According to r2SCAN+D3(BJ), Al5GaTe6 (Cm) has a mass density of 4.307 g/cm3, a mean NN distance of 2.590 angstrom, a cell parameter a of 7.086 angstrom, a lattice constant b of 12.27 angstrom, a c of 8.921 angstrom and a conventional-cell β of 105.4 degrees.
According to r²SCAN, a neutral B interstitial in Sn4As3S (Cmmm) (32-atom cell) has a DOS near EF (about ±0.4 eV) of 0.350 states/eV per atom.
At the HSE06 level, Nb4Co3RuAl2 (C2) (remark: doubtful: the cell and its end members may not have kept one structure) shows an excess enthalpy over a mechanical mixture of Immm Nb2Co2Al and Immm Nb2Ru2Al of -7.218 meV per atom.
According to BEEF-vdW, Mg2NiS2O2 (Cmmm) has a volume per atom of 14 Å³/atom.
According to r²SCAN, a Hf-on-Co substitution (HfCo) in L12-ordered CoPt3 (substituted fraction x = 1/8) has a DOS near EF (about ±0.4 eV) of 0.772 states/eV per atom, a near-EF spin polarization of -12.31 %, a net μ_spin per cell of 20.46 μB and a largest atomic spin magnetic moment of 2.315 μB.
According to r²SCAN, a neutral vacant Sn site (VSn) in Ag6SnSb (P4/mmm) (32-atom supercell, referenced to the pure elements) (remark: doubtful) has a defect formation energy of 0.8 eV.
According to BEEF-vdW, Sr3Ca4Zn (P4/mmm) (remark: doubtful: it includes the strain energy of another functional's geometry) has a formation enthalpy of 0.0 eV per atom.
At the PBEsol level, a neutral Y-on-La antisite (YLa) (site 5 of 5) in La12Y3Sc (P4/mmm) (32-atom supercell, referenced to the pure elements) shows a defect formation energy of 0.1 eV.